Computed values

According to PET-MAD-S 1.6 (machine-learned potential), tetragonal AlIr$_{2}$HfSr (I-4m2) has a ΔE$_{f}$ of -0.78 eV per atom.